Simulation summary

r2SCAN+rVV10 run on Cu(100) under 1.5% of biaxial tension finished: work function φ = 4.57 eV
rev-vdW-DF2 run on bare TiN(100) finished: work function φ = 3.18 eV
DFT (r2SCAN) run on Ru (P63/mmc), (11-20) surface, 16.2 Å slab, relaxed in the 1×1 cell, cut between atomic planes 1.35 Å apart (remark: r2SCAN probably overstates the clean faces' magnetism) finished: work function φ = 4.31 eV [lab value: Ru (hcp, P63/mmc): work function = 4.7 eV]
r2SCAN+rVV10//rev-vdW-DF2 run on ZrAl3 (No. 139), (1 0 3) slab, outer planes as cut: Al/Al/Al/Al at depths of 0.0/0.4/0.8/1.2 Å, number 1 by rising energy of 2 such terminations, which differ deeper down, axes: 4.0 × 4.0 × 17.3 Å (remark: not checked against measurements) finished: work function φ = 4.41 eV [lab value: ZrAl3 (phase not stated): work function = 3.31 eV (1400 K, approximate)]